Calculated properties

[HSE06 hybrid DFT] AlN, B_Al-Zr_Al pair, charge 0, spin 1/2, about C1 symmetry, nucleus: Al with 4 N at 1.89 to 1.91 Å, 5.31 Å from the atom with the most spin (remark: the isotropic part lacks core polarization): principal ²⁷Al hyperfine value (smallest in size) = 12.2 MHz, principal ²⁷Al hyperfine value (middle in size) = 12.2 MHz, principal ²⁷Al hyperfine value (largest in size) = 14.4 MHz
[HSE06 hybrid DFT] sapphire (Al2O3), F_O-N_O pair, charge +1, spin 1/2, about C1 symmetry, nucleus: Al with 4 O at 1.78 to 1.94 Å and 1 N at 1.88 Å, 1.88 Å from the atom with the most spin (remark: the isotropic part lacks core polarization): principal ²⁷Al hyperfine value (smallest in size) = -25.7 MHz, principal ²⁷Al hyperfine value (middle in size) = -29.8 MHz, principal ²⁷Al hyperfine value (largest in size) = -30.0 MHz